crystal & case & method & remark & ν̃_harm [1/cm] \\
\hline
OH-terminated α-cristobalite SiO2(101) with 4.9 single Si-OH groups per nm² & gain peak (mostly the antisymmetric N-C stretch of CH3 bonded to N) in the infrared difference spectrum (after less before, reacting groups only, field normal to the surface, 20 cm-1 line width) of the step Mg-O-H* + Hf(NMe2)4 → Mg-O-Hf(NMe2)3* + HNMe2 (earlier: MgCp2 binds at O-H and loses Cp as CpH, then H2O replaces the grafted group's Cp with OH, releasing CpH), A_cell = 1.6 nm² & r2SCAN+rVV10 & such values missed their lab check in r2SCAN+rVV10; other bonds also changed, which the equation doesn't show; the product may have lower forms & 1179 \\